Computed values

ωB97X-D3(BJ) run on the gas-phase ligand exchange GaH2(C2H5) + AlH3 → GaH3 + AlH2(C2H5) finished: R_Ga–C (reacting bond in reactant 1) = 1.97 angstrom, Ga–C Mayer bond order in the first reactant (reacting bond) = 1.01, Ga Hirshfeld charge (first reactant) = 0.42 e, R_Al–H (reacting bond in reactant 2) = 1.59 angstrom, Mayer bond order (MBO) of the reactive Al–H bond in the second reactant = 0.95, Hirshfeld partial charge on the Al atom of the second reactant = 0.49 e
ωB97X-D3(BJ) run on gas-phase conversion of Ga(CH3)2(OH) to Ga(CH3)(OH)2 via protonolysis by H2O with release of CH4 finished: R_Ga–C (reacting bond in reactant 1) = 1.95 angstrom, Ga–C Mayer bond order in the first reactant (reacting bond) = 1.06, Ga Hirshfeld charge (first reactant) = 0.56 e, R_H–O (reacting bond in reactant 2) = 0.96 angstrom, Mayer bond order (MBO) of the reactive H–O bond in the second reactant = 1.00